DFT results

* m-ZrO₂, silicon–scandium defect pair (SiZr–ScZr), charge -1, atom: Si with 4 O at 1.64 to 1.72 Å, part of the defect: r2SCAN ground-state q_Bader(Si) 3.15 e
* pristine platinum (111) substrate, O atom (in Cl3MoO; bonded to Mo) of the adsorbed product of the step MoOCl4 → MoOCl3* + Cl*, coverage 0.94 × 10¹⁴ cm⁻²: r2SCAN ΔSCF on r2SCAN+rVV10 geometries (remark: not checked against measurements; the program warned about the relaxation's electronic state; the product may have lower forms) ΔBE(O 1s) vs. O bonded to Mo in MoOCl₄(g) (adsorbate-free surface work function Φ added) -3.19 eV, O 1s BE shift, initial-state part (adsorbate-free surface WF added, reference: O bonded to Mo in gas-phase MoOCl₄) -0.83 eV, electronic relaxation part of the work-function-corrected oxygen 1s XPS shift vs. O attached to Mo in MoOCl₄ vapour (Φ of the adsorbate-free surface added) -2.36 eV
* α-cristobalite SiO2(101) with 4.9 single silanols per nm², band of the Ge-O stretch of O bonded to Ge and Hf (mixed with the Hf-O stretch of O bonded to Ge and Hf; one mode per cell) at the reacting site after the step Ge-O-H* + HfCl4 → Ge-O-HfCl3* + HCl (earlier: GeCl4 binds at O-H and loses Cl as HCl, then H2O replaces the grafted group's Cl with OH, releasing HCl (three times)), 1.6 nm² cell: PBEsol (remark: the product may have lower forms) average length of the bonds undergoing the stretching vibration 1.749 angstrom
* monoclinic HfO₂ (space group No. 14), vacancy–niobium defect pair (VO–NbHf), charge -1, spin 1, on the O site with 4 Hf at a mean 2.20 Å, about C1 symmetry, nucleus: Hf with 7 O at 2.04 to 2.28 Å, 3.32 Å from the atom with the most spin: DD-PBE0 on HSE06 geometries Voronoi spin population of the atom 0.005 electrons
* HCOOH* → HCO* + OH* on CO/Rh(211) (CO precoverage = 9.4 nm⁻²), supercell area of 1.07 nm²: rev-vdW-DF2 transition-state C–O bond length for the bond being broken 1.71 angstrom, ν‡ (magnitude of the imaginary frequency, fixed slab) 351 cm⁻¹, net atomic Bader charges summed over the adsorbate in the transition state -0.19 e, ZPE(TS) − ZPE(reactant state) -0.10 eV
* Br elimination from adsorbed SiBrCl to adsorbed SiCl on Si-terminated ZrSi₂(021) (lattice axes c < a < b): r2SCAN+rVV10//rev-vdW-DF2 (remark: the same calculation in rev-vdW-DF2 missed its lab check) transition-state energy relative to the adsorbed reactant 0.36 eV
* indium zinc oxide (amorphous, 5 In per 1 Zn), In atom (bonded to 5 O at 2.07 to 2.21 Å), defect-free quenched configuration #7: r2SCAN with semicore states (remark: such values missed their lab check, which had only other elements; a learned potential made the glass) QCC C_Q for In-115 224 MHz
* BPSG (Si₂₈B₆P₄O₇₅ model, Si:B:P = 14:3:2), reaction Si-O + HCl → Si-Cl + H-O of one molecule with one Si-O bond, attack on Si bonded to 4 O, cleaving one typical 1.6 Å bond to O that bridges 2 Si at 138°: r2SCAN on r2SCAN+rVV10 geometries (remark: barely checked against measurements; the glass is a bond-switching model; probably about 0.2 eV too low, to judge by coupled cluster on molecules; the attacked bond doesn't fully break) saddle-point energy (isolated molecule + pristine glass taken as zero) 1.85 eV, activation energy relative to the molecule's lowest-energy state next to the bond 2.00 eV